Q: What does r2SCAN+rVV10 give for RbMg4Bi3 (P4/mmm)?
A: The enthalpy of formation is -0.47 eV/atom.

Task: estimate the r2SCAN, with a whole hole result for TiSBr (Pmmn).
Answer: full-core-hole (FCH) S 1s photoabsorption cross section at the lowest-energy peak 0.128 Mb, full-core-hole first-peak position in S 1s XAS 2472.03 eV, energy of the first inflection in the sulfur K-edge XANES in the full core-hole (FCH) approximation 2470.0 eV and S K-edge XAS energy at maximum intensity, E_max (FCH) 2478.5 eV

Q: What does r2SCAN, initial state alone give for Ga3PSe3 (Pmn2_1) (element: Se)?
A: The average Se 3d5/2 binding energy in the initial-state approximation is 53.52 eV and the site-to-site spread (max − min) of Se 3d5/2 binding energies in the initial-state approximation is 0.98 eV.

Q: What does DD-r2SCANH with spin-orbit coupling give for BaZnO2 (P3121)?
A: The smallest vertical gap relative to the band gap Eg, both from DD-r2SCANH is 0.02 eV.

Q: What does DD-r2SCANH with spin-orbit coupling give for GeTa2O6 (C2/c)?
A: The smallest vertical gap relative to the band gap Eg, both from DD-r2SCANH is 0.04 eV.

Q: What does r2SCAN meta-GGA give for HoPt (Pnma) (remark: 4f moments left out)?
A: The net magnetic moment μ is 0.00 μB per atom.

Task: estimate the r2SCAN meta-GGA result for ordered CuIn0.5Al0.5S2 (I-4).
Answer: mass per unit volume 4.18 g/cm³, energy relative to competing phases 5 meV atom⁻¹ and E_coh per atom 3.99 eV/atom

Q: What does r2SCAN meta-GGA give for Ti4Ta2C5 (C2/m)?
A: The RMS Fermi velocity vF,rms is 4.29 10⁵ m/s, the plasma frequency for light polarized along a is 3.65 eV, the b-axis plasma frequency is 3.32 eV and the plasma frequency along the c axis is 3.56 eV.

Q: What does r2SCAN meta-GGA give for Mn3Ni5 (Cmmm)?
A: The rigidity modulus is 95 GPa and the E is 241 GPa.

Q: What does DFT (PBEsol) give for La3NTe3 (Pnma) (temperature: 300)?
A: The lattice thermal conductivity κl parallel to c at T = 300 K from Boltzmann transport calculations with the PBEsol functional is 0.81 W m-1 K-1.

Task: estimate the r2SCAN meta-GGA result for monoclinic SrBiO3.
Answer: theoretical lowest direct bandgap 1.44 eV

Task: estimate the r2SCAN meta-GGA result for RbMg(CO3)F (P-62m).
Answer: rigidity modulus 31 GPa and E 82 GPa

Task: estimate the HSE06 hybrid DFT result for CuAu-ordered copper thiogallate (P-4m2).
Answer: theoretical band-gap energy 1.74 eV
In the lab, CuGaS2 (chalcopyrite, I-42d) shows a band gap of 2.38 eV (298 K).

Task: estimate the r2SCAN meta-GGA result for chromium dinitride (CrN2) (P6_3/mmc).
Answer: e-ph coupling parameter for 0.1 doped holes per atom using the r²SCAN functional 0.48, logarithmic average phonon frequency ω_log at 0.1 holes per atom in r2SCAN 53.1 meV, r2SCAN superconducting transition temperature from anisotropic theory with 0.1 holes per atom 5.9 K and SC transition temperature (r2SCAN, hole-doped, 0.1 h⁺/atom) 6.0 K

Q: What does r2SCAN0 give for ν-DyBO3 (P-1) (remark: 4f levels left out)?
A: The theoretical band-gap energy is 8.48 eV.

Task: estimate the r2SCAN meta-GGA result for ordered In0.5Ga0.5AlO3 (C2/c).
Answer: mass per unit volume 4.79 g/cm³, energy relative to competing phases 105 meV atom⁻¹ and E_coh per atom 5.47 eV/atom

Q: What does r2SCAN+rVV10 give for NaSn4S8 (C2/m)?
A: The B0 is 29 GPa.

Task: estimate the r2SCAN+rVV10 result for Ba2CaWO6 (I4/m).
Answer: enthalpy of formation -3.14 eV/atom

Q: What does G0W0 from r2SCAN give for CaAu2In (P6_3/mmc)?
A: The inelastic lifetime τ of 2 eV electrons in the G0W0 approximation is 8.5 fs, the inelastic mean free path of electrons at 2 eV from one-shot GW is 6.4 nm, the inelastic mean free path of electrons at 5 eV from one-shot GW is 1.1 nm, the G0W0 quasiparticle lifetime of holes 2 eV below the Fermi level is 6.5 fs and the hole λ_inel (2 eV, G₀W₀) is 5.8 nm.

Task: estimate the r2SCAN meta-GGA result for Co3AlSi5 (Imm2).
Answer: rigidity modulus 61 GPa and E 165 GPa

Task: estimate the r2SCAN meta-GGA result for ScTi3 (P6_3/mmc).
Answer: mass per unit volume 4.14 g/cm³, energy relative to competing phases 75 meV atom⁻¹, E_coh per atom 4.43 eV/atom and N(EF) 0.84 per eV per atom

Task: estimate the r2SCAN meta-GGA result for RbCuHfTe3 (P2_1/m).
Answer: rigidity modulus 14 GPa and E 35 GPa

Q: What does r2SCAN meta-GGA give for a LaSc3Te6(10-1) slab (P2_1/m)?
A: The surface energy σ is 0.46 J/m².

Q: What does Boltzmann equation in r2SCAN+rVV10 give for CaMgZnP2 (P3m1) (temperature: 300)?
A: The direction-averaged lattice thermal conductivity κL at 300 K from dispersion-corrected r2SCAN is 4.47 W m-1 K-1, the lattice thermal conductivity along the least conductive direction at 300 K (BTE, r2SCAN) is 3.61 W m-1 K-1, the lattice thermal conductivity anisotropy ratio κ_max/κ_min at 300 K (BTE, r2SCAN) is 1.36, the mean phonon Γ/ω at 300 K (r2SCAN BTE) is 1.98 % and the off-diagonal share of the lattice thermal conductivity at 300 K from r2SCAN Boltzmann transport is 2.72 %.